First-principles data

Q: What does DD-r²SCAN give for O on N's site in beta-Si3N4 in P63/m (on the N site with 3 Si neighbours at a mean 1.73 Å, net spin 0 μB at charge +1 and 1 μB at charge 0) (remark: one charge is never the lowest (negative U))?
A: The ΔQ (+1/0) is 6.06 amu^½ Å and the largest single-atom relaxation between charge states +1 and 0 is 1.08 Å.